1. ScF3 (Pm-3m), Ti on Sc's site: r²SCAN with HSE06 band edges unpaired electron number in the q = +1 state 0.00, unpaired electron number in the q = 0 state 1, unpaired electron number in the q = -1 state 2
2. magnesium monosulfide (No. 216), Cu_Mg defect: HSE06 (remark: further charges may be stable) (2+/0) thermodynamic transition level above the valence band edge 0.39 eV, (2+/0) thermodynamic transition level below the conduction band edge 4.14 eV, (0/-) thermodynamic transition level above the valence band edge 1.99 eV, (0/-) thermodynamic transition level below the conduction band edge 2.54 eV
3. Ga4GeSb2Te (No. 121), Gd_Ga defect, in the growth regime where the defect forms most readily: r²SCAN+rVV10 with HSE06 band edges defect formation energy with E_F halfway between the VBM and CBM 2.47 eV
4. ordered Mg0.75Hg0.25Te (No. 215), V_Hg defect: r²SCAN+rVV10 with HSE06 band edges emission bandwidth at 300 K for electron capture by a center of charge -1 0.33 eV
5. MgCr2O4 (Cmcm), (130) surface, ending in O over Mg: r²SCAN+U magnetic moment within the atomic spheres of the uppermost Cr atoms 2.37 Bohr magnetons
6. K2Ge(IO3)6 (No. 148), Cl_O defect, 18f (0.05, 0.57, 0.36): r²SCAN with HSE06 band edges (remark: further charges may be stable) zero-phonon line for hole capture in charge state -1 2.86 eV, lattice relaxation energy for hole capture by the -1 charge state 1.03 eV, mean phonon energy E_ph for capture of a hole by the -1 charge state 42 meV, lower limit on the Huang–Rhys factor for hole capture by a center of charge -1 24.5, classical barrier ΔE_b for non-radiative hole capture in the -1 charge state 0.81 eV, photoluminescence peak energy for radiative recombination of a valence-band hole with the defect in charge state -1 1.83 eV
7. (Ga0.875Y0.125)2Se3 (No. 9), randomly mixed alloy: r2SCAN (remark: The cell didn't keep the structure that is given, since its atoms moved up to 1.1 Å from their sites, so its values are those of a distorted form) E_f -0.82 eV atom⁻¹
8. Y0.75Sr0.25B6 (No. 221), randomly mixed alloy: r2SCAN volume 9.9 Å³/atom